Simulation summary

1. low-density non-crystalline InGaZnO4 (mass density 4.75 g/cm³), Ga atom (bonded to 4 O; 3.58 Å from the defect) at an O vacancy (charge +2; the missing O was bonded to 2 In and 1 Zn; nearest metals In at 2.5 Å, Zn at 2.6 Å, In at 2.7 Å, Ga at 3.3 Å and Ga at 3.6 Å): HSE06 on r2SCAN geometries (remark: such values missed their lab check; a learned potential made the glass; the structure isn't a minimum in HSE06; includes a lasting rearrangement of the glass) ⁷¹Ga NMR quadrupolar coupling parameter C_Q -23.3 MHz